Calculated properties

Q: What does r²SCAN on HSE06 geometries give for Mg on B's site next to a vacancy of N in h-BN in P63/mmc (at the measured lattice, charge +1, spin 1/2, about Cs symmetry, nucleus: B with 3 N at 1.44 to 1.45 Å, 3.78 Å from the atom with the most spin, mean of 2 alike) (remark: in a test radical the isotropic part was over 25% off the all-electron value)?
A: The ¹¹B isotropic HFCC is 3.72 MHz and the A_dip(¹¹B) (A∥ = A_iso + 2A_dip) is 0.87 MHz.